GGA-PBEsol run on orthorhombic TiSi₂ (titanium disilicide) (Fddd), random distribution of Ag on the Ti sublattice, 6.2 per 100 lattice sites, or 19% of the Ti sites finished: density of states at the Fermi level = 0.36 states/(eV atom)
r2SCAN on PBEsol geometries run on W (Im-3m), randomly placed Ti atoms on W sites, 12.0 per 100 lattice sites finished: density of states at the Fermi level = 0.37 states/(eV atom)
GGA-PBEsol run on cubic Ir (iridium) (Fm-3m), random distribution of Ta on the Ir sublattice, 12.0 per 100 lattice sites finished: density of states at the Fermi level = 0.80 states/(eV atom)
GGA-PBEsol run on hexagonal Ru (elemental ruthenium) (P6₃/mmc), random distribution of Ta on the Ru sublattice, 12.0 per 100 lattice sites finished: density of states at the Fermi level = 0.81 states/(eV atom)
r2SCAN on PBEsol geometries run on cubic Rh (metallic rhodium) (Fm-3m), random distribution of Mg on the Rh sublattice, 5.8 per 100 lattice sites finished: density of states at the Fermi level = 1.1 states/(eV atom)
GGA-PBEsol run on amorphous Ru54Al36N10, melt-quenched (remark: a learned potential made the glass) finished: density of states at the Fermi level = 0.70 states/(eV atom)
r²SCAN run on tetragonal Al₃Hf (I4/mmm), self-supporting film (orientation (001), thickness 1.99 nm), D022 structure, 9 atomic layers, both faces Al-terminated finished: density of states at the Fermi level = 0.375 states/(eV atom)
RPBE on rescaled r2SCAN geometries run on Ti (P63/mmc), free-standing 2.9 nm thick (10-11) film, 26 atomic layers, both faces Ti-terminated and cut 0.37 Å above the next layer (remark: functionals differ widely on its moments) finished: density of states at the Fermi level = 0.974 states/(eV atom)
PBEsol + non-self-consistent spin-orbit coupling on rescaled r2SCAN geometries run on Nb3Al (Pm-3n), free-standing 1.24 nm thick (100) film, 9 atomic layers, both faces Al/Nb-terminated (remark: functionals differ widely on its moments) finished: density of states at the Fermi level = 1.33 states/(eV atom)
PBEsol on rescaled r2SCAN geometries run on orthorhombic HfSi₂ (hafnium disilicide) (Cmcm), self-supporting film (orientation (001), thickness 1.09 nm), 6 atomic layers finished: density of states at the Fermi level = 0.227 states/(eV atom)
RPBE on rescaled r2SCAN geometries run on tetragonal Al₃Ru₂ (I4/mmm), free-standing [100] NW (diameter 0.63 nm), 7 atoms per repeat, as Al4Ru3 (remark: its moments gain little, and may vanish with more k-points) finished: density of states at the Fermi level = 1.02 states/(eV atom)
PBEsol on rescaled r2SCAN geometries run on tetragonal TaAs (tantalum monoarsenide) (I4₁md), self-supporting film (orientation (001), thickness 1.17 nm), 8 atomic layers, unlike faces with the top one Ta-terminated, with 8.4 O atoms/nm² adsorbed in an ordered layer on the top face finished: density of states at the Fermi level (per atom of the conductor) = 0.278 states/(eV atom)